At the harmonic transition-state theory on r²SCAN+rVV10//rev-vdW-DF2 level, the reaction Al(CH3)3* → Al(CH3)2* + CH3* on Al-terminated Al3Ta(110) precovered with 8.6 Cl per nm² (1.4 nm² cell) (remark: the same calculation in rev-vdW-DF2 missed its lab check on clean surfaces' barriers; the surface itself rearranges; the layer rearranges into a lower form than its reference; the layer has a lower arrangement that the search missed; counts from the reactant's rearranged layer; the top may be too high, as its layer is in a higher form than the reactant's; may include a further rebuilding of the surface; only an estimate, as no saddle converged) shows a log10(k1/s⁻¹), forward step, T = 200 °C of 3.4, a log10(k1/s⁻¹), forward step, T = 300 °C of 4.8 and a log10(k1/s⁻¹), forward step, T = 400 °C of 5.8.

According to PBEsol ΔSCF on r²SCAN+rVV10 geometries, a C atom (bonded to H, 2 C and Pt) of intact adsorbed Pt(MeCp)Me3 on Ru(0001), with a quarter layer of O in hcp hollows (2×2) (coverage 0.99 per nm²) (remark: not checked against measurements; partly dissociated, with a bond stretched by over 18%) has a core-level C 1s binding-energy shift (relative to C bonded to H, 2 C and Pt in gaseous Pt(MeCp)Me3, 1.41, 1.43 and 2.33 Å from its heavy neighbours, after adding the adsorbate-free surface's work function) of -1.32 eV.

At the DFT-r2SCAN level, an extra Fe atom in hydrogenated amorphous silicon nitride (SiN:H) with 20% H (mean over cells' lowest sites) (remark: not checked against measurements; the glass is a bond-switching model; the guest binds to a flaw of the glass in some cells) shows a (+2/0) defect level above the top of the valence band of 1.31 eV and a (0/-1) defect level above the top of the valence band of 2.59 eV.

At the LC-ωPBE-D3(BJ)/SMD//B3LYP-D4 with no outer waters level, the aqueous equilibrium [Mo(H₂O)₆]³⁺ + C₆H₅O₇³⁻ ⇌ [Mo(C₆H₅O₇)(H₂O)₃] + 3 H₂O (ligand, in any protonation state: citrate) (remark: the same calculation in ωB97M-V/SMD missed its lab check; the method's mean absolute error on like measurements is 10.4 log units) shows a base-10 logarithm of the binding constant K at 25 °C of 36.9.

According to DFT-PBEsol, AlN in the flat-layer P6_3/mmc-type hexagonal structure (planarity imposed), with Zn on 16.7% and Hf on 16.7% of cation sites (Al₃₂Zn₈Hf₈N₄₈ SQS supercell, one configuration, coherent with wurtzite (0001) at +2% biaxial strain) (remark: not checked against measurements) has an a-axis lattice constant of 3.283 Å and a lattice constant c of 4.491 Å.

According to r²SCAN ΔSCF, the germanium-yttrium pair (GeLa–YLa) in A-lanthana (charge +1, atom: Y with 6 O at 2.23 to 2.48 Å, part of the defect) (remark: such values missed their lab check, which had only other elements) has an Y 3d XPS chemical shift vs. Y on the La site (q = 0) of 0.11 eV, an initial-state contribution to the Y 3d core-level shift relative to substitutional Y on the La site in charge state 0 of 0.04 eV and a final-state component of the Y 3d CLS (vs. Y_La with q = 0) of 0.07 eV.

At the HSE06 on r²SCAN+rVV10 geometries level, SnSe₂ under ZrSSe (S-Zr-Se from the bottom), AbC BaC-stacked bilayer (bottom-up stacking notation, uppercase anions, strained into a commensurate 1×1 cell) (remark: not checked against measurements) shows a calculated energy gap of 1.41 eV.

At the HSE06 ΔSCF on r²SCAN+rVV10 geometries level, a C atom (in C3H9Si; bonded to 3 H and Si; one of 3 alike) of reacted SiMe3F (split into C3H9Si (on O) and F (on Hf)) on hydroxylated monoclinic HfO2(-111), with 2.3 terminal OH and 2.3 bridging OH per nm² (coverage 0.76 per nm²) (remark: its lab check passed, but had no case like this; other products may be lower) shows a C 1s binding energy (referenced to the vacuum level of the adsorbate-free surface, calibrated to one measured line) of 289.84 eV.

At the DD-r²SCAN + one-dimensional multiphonon theory with HSE06 coupling level, the gallium-zinc pair (GaZn–ZnGa) in InGaZnO₄ (IGZO) [P2/m, no. 10] (ordered cation arrangement, net magnetization 1 μB (q = +1), 0 μB (q = 0), local-minimum rather than ground-state structure for q = 0) (remark: the carrier changes its orbital on the way; from an extrapolated curve; such values missed their lab check badly, and real capture can be far faster) shows a σp (direct multiphonon, 300 K, q = 0) of 5.6e-15 cm².

According to PBEsol ΔSCF on r²SCAN geometries, an N atom (bonded to 4 Ti at 1.94 to 2.29 Å and 1 La at 2.40 Å; bonded to the added La; 0.3 Å into the electrode from the electrode's outer plane) at La on Ti's site (0.6 Å outside the electrode's outer plane) in a stack of metal-insulator-metal stack of monoclinic (010) ZrO₂ with (001) TiN electrodes and an additional oxygen dose of 5.5 × 10¹⁴ atoms/cm² (remark: atoms' shifts narrowly missed their lab check; one small model of the interface) has a ΔEB(N 1s) relative to the same atom in the defect-free system of -0.42 eV, an initial-state part of the defect-induced N 1s BE shift (same atom, with vs. without the defect) of -0.50 eV and a screening part of the defect-induced N 1s core-level shift (same atom, with vs. without the defect) of 0.08 eV.

According to r²SCAN ΔSCF, a vacancy of O next to interstitial H in alpha-quartz GeO2 [P3121] (charge -1, atom: Ge with 3 O at 1.78 to 1.80 Å and 1 Ge at 2.51 Å, 1.5 Å from the defect) (remark: such values missed their lab check) has a ΔEB(Ge 2p) relative to the perfect crystal of -1.30 eV, a Ge 2p initial-state CLS vs. defect-free bulk of -0.81 eV and a final-state term of the Ge 2p CLS (referenced to the defect-free bulk) of -0.49 eV.

At the DFT-PBEsol level, the band of the wag of NH2 bonded to Si (3 modes per cell) at the reacting site before the step N-H* + SiMe3(NMe2) → N-SiMe3* + HNMe2 on Si(100)-(2×1) with 0.5 ML NH₂ and 0.5 ML H (one of each on every dimer, NH₂ all on one side of the row) (slab model with a cell area of 1.2 nm²) shows an intensity-weighted average harmonic wavenumber of 523 cm-1.

At the HSE06 ΔSCF on r²SCAN geometries level, a Ga atom (neighbours O at 1.87, 1.91, 1.94 and 1.96 Å; H at 1.82 Å; nearest metal Zn at 3.11 Å; 1.82 Å from the defect) at interstitial H (charge -1; as H on metal; nearest metals Ga at 1.8 Å, In at 2.1 Å, Ga at 2.5 Å, Zn at 2.6 Å and Ga at 2.6 Å) in amorphous oxide with a metal composition of In:Ga:Zn = 1:3:2 (remark: not checked against measurements; a learned potential made the glass; usually not the lowest form at this charge; without the cell's charged background, about 0.2 eV higher per unit of positive charge) shows a Ga 2p XPS binding energy shift vs. the mean over Ga atoms in the defect-free film of -0.62 eV.

At the TASK on r²SCAN geometries level, GaAlAs2 (P-4m2) with O on 3.12% of the As sites (6.8×10²⁰ cm⁻³) (ordered alloy, periodic array of neutral dopants, at the undoped r2SCAN lattice, site symmetry m, no spin-orbit coupling) (remark: not checked against measurements; another form is close in energy, and other methods may prefer it; other states lie between the host-like edges) shows a calculated Δ(EC − EV) on doping for the host-like band edges of 0.068 eV.

According to DD-PBE0, H interstitial in amorphous In-Si-O (In:Si = 14:1) (simulation cell of 152 atoms, sample ID 3) (remark: a learned potential made the glass; the activation energy is too high, to judge by measurements on In-Ga-Zn oxides) has an effective long-range hopping barrier with the deepest site as energy zero, charge +1 of 1.26 eV.

According to DFT-PBEsol, Nb_4 on clean tetragonal W₂N(001) (β-Mo₂N structure) (lowest-energy isomer identified, without surface reaction) (remark: the same calculation in r2SCAN+rVV10 missed its lab check; rests on an intact structure that is metastable against reacting with the surface; the program warned about an electronic state; the surface is metastable, as it has a lower form) has a binding energy per atom relative to free atoms (positive = bound) of 7.11 eV.